{"formula": "MgNb2Rh3", "sg": "#123", "case": "(110) surface, 6.2 Å film", "xc": "DFT-PBEsol", "surface energy [J/m2]": 2.22}
{"formula": "YZr5In6", "sg": "#71", "case": "(001) surface, 20.0 Å film", "xc": "optPBE-vdW", "work function [eV]": 4.04}
{"formula": "Ge11Si", "sg": "#5", "case": "neutral point defect V_Si, 48-atom cell, Si-rich", "xc": "SevenNet-l3i5 (machine-learned potential)", "formation energy [eV]": 1.39}
{"formula": "TiTaW2", "sg": "#216", "case": "(110) surface, 9.0 Å film", "xc": "DFT-PBEsol", "work function [eV]": 4.75}
{"formula": "Fe2O3", "sg": "#167", "case": "point defect Te_Fe, 1 in 16", "xc": "mBEEF", "density of states within about 0.4 eV of the Fermi level [states/eV per atom]": 0.370, "spin polarisation near the Fermi level [%]": -98.31, "net spin moment of the cell [μB]": 72, "largest spin moment on one atom [μB]": 4.143}
{"formula": "double perovskite Sr2AlTaO6", "case": "point defect Cr_Al, 1 in 4", "xc": "DFT-r2SCAN", "net spin moment of the cell [μB]": 3, "largest spin moment on one atom [μB]": 2.735}
{"formula": "Ti2PdCu2", "sg": "#129", "case": "(110) surface, 6.7 Å film", "xc": "DFT-r2SCAN", "surface energy [J/m2]": 1.84}
{"formula": "Ta3Nb5P8", "sg": "#38", "case": "point defect Ti_Nb (site 3 of 4), 1 in 10", "xc": "DFT-r2SCAN", "substitution energy [eV]": -0.11}
{"formula": "Y7Co2Te2", "sg": "#44", "case": "point defect Se_Te (8-fold site), 1 in 6", "xc": "vdW-DF3-opt2", "density of states within about 0.4 eV of the Fermi level [states/eV per atom]": 0.923}
{"formula": "SnTi2", "sg": "P63/mmc", "case": "Er atom occupying a Sn lattice site, Er doping level: 25%", "xc": "DFT-r2SCAN", "spin polarisation near the Fermi level [%]": -11.20, "net spin moment of the cell [μB]": 3.018, "largest spin moment on one atom [μB]": 2.880}
{"formula": "Ti6Mo2AlCo3", "sg": "#65", "xc": "DFT-PBEsol", "volume [Å³/atom]": 14.0}
{"formula": "LaAgPb", "sg": "#186", "case": "(11-20) surface, 9.7 Å film", "xc": "DFT-HSE06", "density of states within about 0.2 eV of the Fermi level [states/eV per atom]": 0.209}